{"formula": "4H-silicon carbide", "sg": "P6₃mc, No. 186", "case": "P_Si–O_C center, 4H polytype, charge +2, spin 1/2, on the hexagonal site of C and the quasi-cubic site of Si, about Cs symmetry, nucleus: C with 1 P at 1.78 Å and 3 Si at 1.91 to 1.93 Å, 1.78 Å from the atom with the most spin, mean of 3 alike", "xc": "HSE06", "A_iso(¹³C) [MHz]": 6.94, "axial component b of the carbon-13 hyperfine tensor (A∥ = a + 2b) [MHz]": 6.64, "atomic spin population (Voronoi partitioning) [electrons]": 0.060, "s contribution to the site's PAW-sphere spin magnetisation [electrons]": 0.002, "spin-up minus spin-down p occupation in the atom's PAW sphere [electrons]": 0.026}